Computed values

| Formula | Space group | Method | Average DOS within approximately ±0.4 eV of the Fermi level [states/eV per atom] |
|---|---|---|---|
| Ta9AsTe17 | #8 | rVV10 | 0.428 |